Calculated properties

[r2SCAN+rVV10] amorphous SiO2 with an areal fluorine density of 4.1 atoms/nm², etch step (*O)SiF3 + HCl(g) → *OH + SiClF3(g) (HCl breaking the last Si-O back bond; once the site has reacted with 1 HF), scission of the 1.61 Å bond at the Si with starting bonds Si-F 1.56, 1.57, 1.57 Å and Si-O 1.61 Å, in-plane cell area 1.45 nm² (remark: one patch of a glass that a learned potential made; one site of one small amorphous model; the surface is metastable, as it has a lower form): newly formed O–H bond distance in the product state = 0.97 Å